Calculated properties

## cassiterite (stannic oxide), chromium-for-tin substitution, charge +2, spin 1, about C2v symmetry, nucleus: Cr with 6 O at 1.67 to 2.26 Å, part of the defect and with the most spin
DD-PBE0 on HSE06 geometries results
∫(ρ↑ − ρ↓) dV over the atom's Voronoi cell: 1.179 electrons

## bilayer of H-WSeTe (Se-W-Te from the bottom) in AbA CbC stacking, anion positions in capital letters, lowest atomic plane first
rev-vdW-DF2 results
remark: not checked against measurements
electrostatic potential offset between vacuum plateaus (top minus bottom): 1216.0 mV
interlayer shear mode frequency in the rigid-layer approximation: 8.9 cm^-1
rigid-layer LBM frequency: 21.8 cm^-1

## Ga vacancy near the interface between HfO2 and GaAs(110), 5.0 Å deep in GaAs at the lower interface 2, GaAs(110)/HfO2, 4 As neighbours
HSE06 hybrid DFT results
remark: one site in one model; the defect moves or rebonds away from this site
total spin magnetisation in charge state 0: 1 μ_B
shortest distance between As atoms on opposite sides of the vacancy, charge state 0: 2.48 angstrom
highest Hirshfeld atomic spin density, on Ga, q = 0: 0.19 μ_B

## gaseous VO(OH)2, name: dihydroxooxovanadium
binary-encounter-Bethe (BEB) theory on G0W0 levels//ωB97X-D3(BJ) results
remark: not checked against measurements
total ionization cross section at an incident electron energy of 10 eV: 0.0199 Å²
total ionization cross section at an incident electron energy of 12 eV: 0.0905 Å²
total ionization cross section at an incident electron energy of 15 eV: 0.939 Å²
total ionization cross section at an incident electron energy of 20 eV: 2.76 Å²
total ionization cross section at an incident electron energy of 30 eV: 5.43 Å²
total ionization cross section at an incident electron energy of 50 eV: 8.02 Å²

## fluorinated anatase TiO2(101) surface bearing 10.3 F per nm², reaction Ti(NMe2)3* + F* + Ga(NMe2)3(g) → Ti(NMe2)4* + GaF(NMe2)2(g) at a top Ti atom (originally bonded to 4 O and 2 F), 1.16 nm² surface cell
HSE06-D3(BJ)//r2SCAN+rVV10 results
remark: not checked against measurements; a state may be metastable
reaction energy of ligand uptake: 1.21 eV

## bare Ru(10-10), recoil ejection of Ru from the surface, kick along the outward normal to the Ru atom, which has 10 Ru-Ru bonds to the surface and lies 0.68 Å below the highest atom, 0.92 nm² cell at 0 K, one trajectory after a recoil of 8.884 eV
r2SCAN molecular dynamics results
largest force drawing Ru back toward the surface: 3.09 eV/Å
upward displacement of the Ru atom at maximum force: 2.63 angstrom
θ_exit (from the surface normal, as the Ru comes clear): 1 degrees
lateral kinetic energy of the Ru atom as it clears the surface: 0.00 eV
slab kinetic energy at the moment of Ru escape: 0.34 eV
maximum slab-atom displacement d_max as the Ru clears the surface: 0.12 angstrom

## amorphous Ga-Zn oxide (Ga:Zn = 1:2), Zn atom (bonded to 4 O; 3.18 Å from the defect) at an O vacancy holding one H (charge -1; as H on metal; the missing O was bonded to 1 Ga and 2 Zn; nearest metals Zn at 1.3 Å, Zn at 2.0 Å, Ga at 2.7 Å, Ga at 3.2 Å and Ga at 3.4 Å)
r2SCAN meta-GGA results
remark: not checked against measurements; a learned potential made the glass; metals trap two of the electrons, and in HSE06 such forms are almost never as stable as charge +1; without the cell's charged background, about 0.2 eV higher per unit of positive charge; with the core hole its sign may differ
initial-state chemical shift of the Zn 1s binding energy from its mean in the defect-free film: -0.07 eV
initial-state ΔBE(Zn 1s) vs. the same atom without the defect: -0.04 eV

## one O2 molecule on free-standing graphene with a hexagonal pore made by removing one C6 ring, in a dissociated chemisorbed configuration
r2SCAN+rVV10 results
remark: one such state, which may not be the lowest
d(COM–sheet mid-plane): 0.00 angstrom
in-plane c.m. offset from the middle of the defect: 0.82 angstrom
Bader charge of the molecule's atoms together: -1.96 e
d_min(O_mol–C_sheet): 1.44 angstrom
O-O distance between the molecule's formerly bonded atoms: 2.989 Å
maximum atomic displacement in the sheet: 0.32 angstrom